Crystal; Symmetry; System; Theory; ΔH relative to the NiAs structure type [meV/atom]
CaTe; #221; at 1.5 GPa; r2SCAN+rVV10; 282.9